DFT results

Formula & Case & Functional & Remark & Electronic energy of the singlet relative to the triplet [eV] \\
\hline
gaseous Nb(NtBu)(OH) & name: (tert-butylimido)(hydroxo)niobium & B2GP-PLYP-D3(BJ)//ωB97X-D3(BJ) & the singlet is spin-contaminated, so the true gap may differ much; a ground state's spin is unsure & 0.10 \\
gaseous Ni(EtCp)⁻ & triplet, anion of: (ethylcyclopentadienyl)nickel & B2GP-PLYP-D3(BJ)//ωB97X-D3(BJ) & the singlet is spin-contaminated, so the true gap is probably about twice this; a ground state's spin is unsure & 0.12 \\
gaseous In(OH2)⁻ & triplet, in loosely held pieces, anion of: aquaindium & ωB97M-V//ωB97X-D3(BJ) & the singlet is spin-contaminated, so the true gap is probably about twice this & 0.12 \\
gaseous Mo(CO)(NO)⁺ & triplet, cation of: carbonyl(nitrosyl)molybdenum & PBE0-D3(BJ)//ωB97X-D3(BJ) & the singlet is spin-contaminated, so the true gap may differ much & 0.17 \\
gaseous Ru(NMe2)⁻ & triplet, anion of: (dimethylamido)ruthenium & ωB97M-V//ωB97X-D3(BJ) & the singlet is spin-contaminated, so the true gap is probably about twice this; spin-contaminated & 0.45 \\
gaseous TaH4⁻ & triplet, anion of: tantalum tetrahydride & B2GP-PLYP-D3(BJ)//ωB97X-D3(BJ) & the singlet is spin-contaminated, so the true gap is probably about twice this & 0.31 \\
gaseous MoO(OH)⁻ & triplet, anion of: hydroxooxomolybdenum & PBE0-D3(BJ)//ωB97X-D3(BJ) & the singlet is spin-contaminated, so the true gap is probably about twice this & 0.28 \\
gaseous NiH⁻ & triplet, anion of: nickel monohydride & B2GP-PLYP-D3(BJ)//ωB97X-D3(BJ) & the singlet is spin-contaminated, so the true gap is probably about twice this; a ground state's spin is unsure & -0.58 \\
gaseous Zr(MeCp)⁻ & triplet, anion of: (methylcyclopentadienyl)zirconium & r2SCAN-D4//ωB97X-D3(BJ) & the singlet is spin-contaminated, so the true gap is probably about twice this & 0.30 \\
gaseous CuI2⁺ & triplet, cation of: copper diiodide & B2GP-PLYP-D3(BJ)//ωB97X-D3(BJ) & the singlet is spin-contaminated, so the true gap is probably about twice this; a ground state's spin is unsure & 0.01 \\
gaseous PbMe⁻ & triplet, anion of: methyllead & B2GP-PLYP-D3(BJ)//ωB97X-D3(BJ) & the singlet is spin-contaminated, so the true gap is probably about twice this & 0.21 \\
gaseous CuCp(OH)⁺ & triplet, cation of: (cyclopentadienyl)(hydroxo)copper & r2SCAN-D4//ωB97X-D3(BJ) & the singlet is spin-contaminated, so the true gap is probably about twice this & 0.22 \\
gaseous RhCp(NH3) & name: ammine(cyclopentadienyl)rhodium & r2SCAN-D4//ωB97X-D3(BJ) & the singlet is spin-contaminated, so the true gap is probably about twice this & 0.26 \\
gaseous SF⁺ & triplet, cation of: sulfur monofluoride & B2GP-PLYP-D3(BJ)//ωB97X-D3(BJ) & the singlet is spin-contaminated, so the true gap is probably about twice this & 0.43 \\
gaseous Ti(OtBu)2 & name: bis(tert-butoxo)titanium & PBE0-D3(BJ)//ωB97X-D3(BJ) & the singlet is spin-contaminated, so the true gap is probably about twice this & 0.47 \\
gaseous RuMe(CO)⁺ & triplet, cation of: carbonyl(methyl)ruthenium & B2GP-PLYP-D3(BJ)//ωB97X-D3(BJ) & the singlet is spin-contaminated, so the true gap is probably about twice this & 0.36 \\
gaseous ZrClBr2⁻ & triplet, anion of: dibromochlorozirconium & PBE0-D3(BJ)//ωB97X-D3(BJ) & the singlet is spin-contaminated, so the true gap may differ much; a ground state's spin is unsure & 0.10 \\
gaseous TaF(NH2)⁻ & triplet, anion of: amidofluorotantalum & B2GP-PLYP-D3(BJ)//ωB97X-D3(BJ) & the singlet is spin-contaminated, so the true gap is probably about twice this; a ground state's spin is unsure & 0.20 \\
gaseous MoO(Me-amd)⁻ & triplet, anion of: (N,N'-dimethylacetamidinato)oxomolybdenum & r2SCAN-D4//ωB97X-D3(BJ) & the singlet is spin-contaminated, so the true gap is probably about twice this; a ground state's spin is unsure & -0.14 \\
gaseous NiH(acac) & name: (acetylacetonato)hydridonickel & ωB97M-V//ωB97X-D3(BJ) & the singlet is spin-contaminated, so the true gap may differ much & 0.32 \\
gaseous Co(C2H4)2⁻ & triplet, anion of: bis(ethylene)cobalt & ωB97M-V//ωB97X-D3(BJ) & the singlet is spin-contaminated, so the true gap is probably about twice this & 0.27 \\
gaseous CrO2Br⁻ & triplet, anion of: bromodioxochromium & B2GP-PLYP-D3(BJ)//ωB97X-D3(BJ) & the singlet is spin-contaminated, so the true gap is probably about twice this & 0.31 \\
gaseous Ir(PH3)⁺ & triplet, cation of: (phosphine)iridium & PBE0-D3(BJ)//ωB97X-D3(BJ) & the singlet is spin-contaminated, so the true gap is probably about twice this & 0.25 \\
gaseous SiCl⁻ & triplet, anion of: chlorosilylidyne radical & ωB97M-V//ωB97X-D3(BJ) & the singlet is spin-contaminated, so the true gap is probably about twice this & 0.28 \\